With PBEsol+U, we obtain for SrPuO<sub>4</sub> (space group R-3m, no. 166) a largest on-site spin moment of 2.534 μ_B.
Calculations on TiTe<sub>2</sub> (space group P6<sub>3</sub>mc, no. 186) with TM yield a DOS within ~0.2 eV of E<sub>F</sub> of 0.480 states/eV per atom.
With PET-MAD-S 1.6 (machine-learned potential), we obtain for Mo<sub>2</sub>AsP<sub>2</sub> (space group Cm, no. 8) a polycrystalline shear wave velocity of 4.122 km/s and an elastic Debye temperature θ<sub>D</sub> of 536.3 K.
With PET-OMat-S (machine-learned potential), we obtain for Y<sub>3</sub>Ga<sub>2</sub>SnGe (space group Cm, no. 8) an E<sub>form</sub> of -0.7 eV/atom.
Calculations on a v<sub>V</sub><sup>×</sup> center (site 3 of 3) in V<sub>5</sub>Ga<sub>2</sub>C<sub>3</sub> (space group R-3m, no. 166) (periodic cell with 40 atoms) with DFT (PBEsol) yield a DOS within ~0.4 eV of E<sub>F</sub> of 0.472 states/eV per atom.
Calculations on a (10-10)-oriented surface of ordered Sn<sub>0.5</sub>Ge<sub>0.5</sub> (space group P6<sub>3</sub>mc, no. 186) (H-capped slab of thickness 3.7 Å) with HSE12s (remark: doubtful: this k-mesh is coarse for a metal) yield an electron affinity (EA) of 3.4 eV.
Calculations on Ag7Cu2 (space group R-3) with hybrid DFT (HSE06) (remark: doubtful: it includes the strain energy of another functional's geometry) yield an E<sub>form</sub> of 0.1 eV/atom.
With DFT (r2SCAN), we obtain for a (010)-oriented surface of HfNiSi<sub>3</sub> (space group Cmmm, no. 65) (10.1 Å thick layer) a surface energy γ of 1.9 J m-2.